First-principles data

W2TaHfO8 [P-1, No. 2]; LAK (remark: doubtful: it includes the strain energy of another functional's geometry); energy relative to the composition-weighted average of HfW3O8 and HfTa3O8 in their C2/m forms -5.034 meV per atom